Within r2SCAN meta-GGA, BaAs2Sb in C2/m (remark: without LO-TO splitting) is found to have an ω<sub>max</sub>(Γ) of 235 cm^-1.
CaSnSe2 in R-3m was studied in BEEF-vdW (remark: without LO-TO splitting), where its ω<sub>max</sub>(Γ) equals 187 cm^-1.
Within GGA-PBEsol, HfSi3CGe3 in Pmm2 (remark: without LO-TO splitting) is found to have an ω<sub>max</sub>(Γ) of 697 cm^-1.
BaAu3Ga2 in P6/mmm was studied in MACE-MPA-0 (machine-learned potential) (remark: without LO-TO splitting), where its ω<sub>max</sub>(Γ) equals 151 cm^-1.
PtSr<sub>2</sub>H<sub>4</sub> in I4/mmm, No. 139 (+2% biaxial strain in the (001) plane) was studied in HSE06 hybrid DFT (remark: without LO-TO splitting), where its ω<sub>max</sub>(Γ) equals 2056 cm^-1.
Within r2SCAN meta-GGA, Zn<sub>3</sub>BeTe<sub>4</sub> in R3m, No. 160 (+4.5% shear strain between [1-100] and [0001]) (remark: without LO-TO splitting) is found to have an ω<sub>max</sub>(Γ) of 463 cm^-1.
Within PET-OMAD-S (machine-learned potential), Al5P2As2Sb in Imm2 (remark: without LO-TO splitting) is found to have an ω<sub>max</sub>(Γ) of 426 cm^-1.
GeZr2S3Se3 in P3m1 (-0.75% biaxial strain in the (10-10) plane) was studied in rVV10 (remark: without LO-TO splitting), where its ω<sub>max</sub>(Γ) equals 318 cm^-1.
Ga2Al3PSb4 in R3m (+4.5% shear strain between [0001] and [11-20]) was studied in r2SCAN meta-GGA (remark: without LO-TO splitting), where its ω<sub>max</sub>(Γ) equals 419 cm^-1.
AlTl<sub>2</sub>LiF<sub>6</sub> in Fm-3m, No. 225 was studied in r2SCAN meta-GGA (remark: without LO-TO splitting), where its ω<sub>max</sub>(Γ) equals 532 cm^-1.
Within PET-OMat-S+D3(BJ) (machine-learned potential), AuLaSe<sub>2</sub> in Pnnm, No. 58 (-4.5% biaxial strain in the (010) plane, other dimensions held) (remark: without LO-TO splitting) is found to have an ω<sub>max</sub>(Γ) of 225 cm^-1.
WMo<sub>2</sub>Se<sub>6</sub> in Cm, No. 8 (at 1.5 GPa) was studied in PET-OMat-S+D3(BJ) (machine-learned potential) (remark: without LO-TO splitting), where its ω<sub>max</sub>(Γ) equals 337 cm^-1.
Within HSE06 hybrid DFT, RuTaO<sub>4</sub> in Cmmm, No. 65 (remark: without LO-TO splitting) is found to have an ω<sub>max</sub>(Γ) of 821 cm^-1.
Within r2SCAN meta-GGA, InMo<sub>3</sub> in Pm-3n, No. 223 (remark: without LO-TO splitting) is found to have an ω<sub>max</sub>(Γ) of 240 cm^-1.
Within GGA-PBEsol, AlBN<sub>2</sub> in R3m, No. 160 (at 5 GPa) (remark: without LO-TO splitting) is found to have an ω<sub>max</sub>(Γ) of 1169 cm^-1.
chalcopyrite ZnSnN2 in I-42d (-0.5% biaxial strain in the (001) plane) was studied in PET-MAD-S 1.6 (machine-learned potential) (remark: without LO-TO splitting), where its ω<sub>max</sub>(Γ) equals 658 cm^-1.